First-principles data

compound, space group, method, result
Ti2Rh9Cu, P4/mmm, DFT (r2SCAN), Rh–Cu nearest-neighbor distance 2.67 Å; nearest-neighbour Rh–Rh distance 2.67 Å; Ti–Rh nearest-neighbor distance 2.68 Å
TlBeF3, Pnma, DFT (r2SCAN), Be–F nearest-neighbor distance 1.52 Å; Tl–F nearest-neighbor distance 2.73 Å
TaCu2Zn, P4/mmm, DFT (r2SCAN), Cu–Zn nearest-neighbor distance 2.53 Å; Ta–Cu nearest-neighbor distance 2.74 Å
La4P3F, Cmmm, r2SCAN+rVV10, La–F nearest-neighbor distance 2.90 Å; La–P nearest-neighbor distance 2.92 Å
BaLaAg2, Pmn21, DFT (r2SCAN), nearest-neighbour Ag–Ag distance 3.06 Å; La–Ag nearest-neighbor distance 3.11 Å; Ba–Ag nearest-neighbor distance 3.40 Å
Sn2O(C4O4)·H2O, C2/m, r2SCAN+rVV10, H–O nearest-neighbor distance 0.99 Å; C–O nearest-neighbor distance 1.25 Å; Sn–O nearest-neighbor distance 2.07 Å
Rb3PbNp2O9, P-3m1, DFT (r2SCAN), Np–O nearest-neighbor distance 2.01 Å; Pb–O nearest-neighbor distance 2.32 Å; Rb–O nearest-neighbor distance 3.03 Å
LiCuGa2Se4, I-42m, DFT (r2SCAN), Cu–Se nearest-neighbor distance 2.41 Å; Ga–Se nearest-neighbor distance 2.44 Å; Li–Se nearest-neighbor distance 2.48 Å
Y3Pt7Ag2, R-3m, DFT (r2SCAN), nearest-neighbour Pt–Pt distance 2.65 Å; Pt–Ag nearest-neighbor distance 2.76 Å; Y–Pt nearest-neighbor distance 3.05 Å; Y–Ag nearest-neighbor distance 3.13 Å
ZnSi2P3, Imm2, DFT (r2SCAN), Si–P nearest-neighbor distance 2.26 Å; Zn–P nearest-neighbor distance 2.37 Å
LiNbO3, P4mm, DFT (r2SCAN), Nb–O nearest-neighbor distance 1.78 Å; Li–O nearest-neighbor distance 2.08 Å
Sr2MgPt4As3, P-4m2, DFT (r2SCAN), Pt–As nearest-neighbor distance 2.48 Å; Mg–Pt nearest-neighbor distance 2.61 Å; Sr–As nearest-neighbor distance 3.32 Å
La2IrPd3Ge4, P4mm, DFT (r2SCAN), Ir–Ge nearest-neighbor distance 2.44 Å; Pd–Ge nearest-neighbor distance 2.50 Å; La–Ge nearest-neighbor distance 3.27 Å
Ba3Sr8Ca3, C2/m, DFT (r2SCAN), Ba–Sr nearest-neighbor distance 3.93 Å; Sr–Ca nearest-neighbor distance 4.04 Å; nearest-neighbour Ba–Ba distance 4.22 Å
SrIr2Sb2, P21/m, DFT (r2SCAN), Ir–Sb nearest-neighbor distance 2.63 Å; Sr–Ir nearest-neighbor distance 3.18 Å
Cs3RbNp2Te6, C2/m, r2SCAN+rVV10, Np–Te nearest-neighbor distance 2.91 Å; Rb–Te nearest-neighbor distance 3.52 Å; Cs–Te nearest-neighbor distance 3.64 Å
ScNiGaN, P4/nmm, DFT (r2SCAN), Ga–N nearest-neighbor distance 1.97 Å; Sc–N nearest-neighbor distance 2.09 Å; Ni–Ga nearest-neighbor distance 2.34 Å
CsTbZnSe3, Cmcm, r2SCAN+rVV10, Zn–Se nearest-neighbor distance 2.43 Å; Tb–Se nearest-neighbor distance 2.86 Å; Cs–Se nearest-neighbor distance 3.60 Å
Ta2Cr3Al, R-3m, DFT (r2SCAN), nearest-neighbour Cr–Cr distance 2.41 Å; Cr–Al nearest-neighbor distance 2.51 Å; Ta–Al nearest-neighbor distance 2.84 Å
Ba2In2Bi5, P4/mmm, r2SCAN+rVV10, nearest-neighbour In–In distance 2.76 Å; In–Bi nearest-neighbor distance 3.07 Å; Ba–Bi nearest-neighbor distance 3.62 Å; Ba–In nearest-neighbor distance 3.87 Å
NbFe6Al5, Immm, DFT (r2SCAN), Fe–Al nearest-neighbor distance 2.51 Å; Nb–Fe nearest-neighbor distance 2.61 Å
BaInF6, P2/c, DFT (r2SCAN), nearest-neighbour F–F distance 1.95 Å; In–F nearest-neighbor distance 2.04 Å; Ba–F nearest-neighbor distance 2.66 Å
RbInSnCl6, P312, r2SCAN+rVV10, In–Cl nearest-neighbor distance 2.53 Å; Sn–Cl nearest-neighbor distance 2.84 Å; Rb–Cl nearest-neighbor distance 3.24 Å
reppiaite (Mn5V2O8(OH)4), -, r2SCAN+U, O–H nearest-neighbor distance 0.97 Å; V–O nearest-neighbor distance 1.72 Å; Mn–O nearest-neighbor distance 2.09 Å